According to r²SCAN, trigonal Rb2AlF6 in P-3m1, trigonal has a lowest zone-center optical phonon frequency (negative if imaginary) of 52.63 cm-1. According to rVV10, orthorhombic LaSbS2F2 in Pmn2_1, orthorhombic has a lowest zone-center optical phonon frequency (negative if imaginary) of -39.34 cm-1. According to PET-MAD-S 1.6 (machine-learned potential), hexagonal HfNbN2 in P6_3/mmc, hexagonal has a C44 of 154.9 GPa, a νH of 0.278, a speed of sound (longitudinal, polycrystalline) of 6.170 km s⁻¹, a transverse acoustic velocity vT in polycrystalline form of 3.420 km s⁻¹ and a ΘD (elastic) of 507.2 K. According to HSE, tetragonal Zn2SnTe4 in P-42m, tetragonal has a formation energy of -0.41 eV atom⁻¹. At the LDA level, rhombohedral ScZnAlO4 in R3m, rhombohedral shows a theoretical VBM–CBM gap of 3.55 eV. At the GGA-PBEsol level, orthorhombic MgAg2SiSe4 in Pmn2_1, orthorhombic shows an electron band mass of 0.13 m_e. At the LDA level, Sn2S3Se in Ima2 (-2% biaxial strain in the (001) plane) shows an E_strain of 5.836 meV per atom and an avg. in-plane stress (+ = tension) of -2.071 GPa. According to HSE, orthorhombic WMoRhRu in Pmmm, orthorhombic has a formation energy of -0.10 eV atom⁻¹. According to PET-MAD-S 1.6 (machine-learned potential), Mg5Ga in R32 has a cell volume per atom of 21.3 Å³ per atom. According to SOGGA, Ca2Ge4AsP3 in Pm (+4.5% shear strain between [010] and [001]) has an average DOS within approximately ±0.2 eV of the Fermi level of 0.094 states/eV per atom. According to GGA-PBEsol, Al4P2AsSb in Pmm2 (remark: without LO-TO splitting) has a maximum zone-center phonon frequency (no LO-TO splitting) of 399 cm-1. According to HSE, hexagonal Ca3CuAl3Si2 in P-62m, hexagonal has an average DOS within approximately ±0.2 eV of the Fermi level of 0.181 states/eV per atom. At the GGA-PBEsol level, hexagonal LuCuGa in P6_3/mmc, hexagonal shows a ΘD (elastic) of 315.2 K. According to PET-OMat-S (machine-learned potential), hexagonal ScAg2Al3 in P6/mmm, hexagonal (remark: without LO-TO splitting) has a maximum zone-center phonon frequency (no LO-TO splitting) of 436 cm-1. According to r²SCAN, rhombohedral Y2CrN in R-3m, rhombohedral (biaxial ε∥ = -1.5%, (0001) plane) has a strain perpendicular to the (0001) plane of 0.649 %. According to optB88-vdW, rhombohedral La2IrNi in R3m, rhombohedral has an average DOS within approximately ±0.2 eV of the Fermi level of 0.997 states/eV per atom. According to r2SCAN+SOC, rhombohedral Y2Rh3Si in R-3m, rhombohedral has an average DOS within approximately ±0.2 eV of the Fermi level of 0.486 states/eV per atom. According to r²SCAN, cubic Sr2AuSb in Fm-3m, cubic has a νH of 0.253, a speed of sound (longitudinal, polycrystalline) of 3.314 km s⁻¹, a transverse acoustic velocity vT in polycrystalline form of 1.905 km s⁻¹ and a ΘD (elastic) of 201.2 K. According to PET-OMat-S (machine-learned potential), hexagonal HfTa2 in P6/mmm, hexagonal has a lowest zone-center optical phonon frequency (negative if imaginary) of -106.5 cm-1. At the GGA-PBEsol level, orthorhombic CdZn3STe3 in Amm2, orthorhombic shows a bulk elastic modulus of 53 GPa. According to r²SCAN, Ca2OS in R-3m has a lowest zone-center optical phonon frequency (negative if imaginary) of 166.9 cm-1, a mean κ_lat (T = 300 K) of 5.789 W/(m·K), a lattice thermal conductivity κ⊥ (normal to c) at 300 K of 5.006 W/(m·K), a c-axis lattice thermal conductivity at 300 K of 7.355 W/(m·K) and a κl,avg (300 K, no isotope scattering) of 5.881 W/(m·K). According to GGA-PBEsol, In5AlAs2Sb4 in P3m1 (+1% biaxial strain in the (0001) plane) (remark: without LO-TO splitting) has a maximum zone-center phonon frequency (no LO-TO splitting) of 333 cm-1. At the r²SCAN level, orthorhombic KRb3BrCl3F4 in Amm2, orthorhombic shows a calculated density of 3.133 g/cm3, a mean nearest-neighbour (NN) spacing of 2.442 angstrom, a cell parameter a of 5.583 angstrom, a unit-cell parameter b of 5.589 angstrom, a cell parameter along the c axis of 18.95 angstrom and an average Cl nearest-neighbor distance of 2.137 angstrom. According to r2SCAN-L, cubic ScMn5 in F-43m, cubic (remark: not the ground state) has a theoretical VBM–CBM gap of 0.00 eV.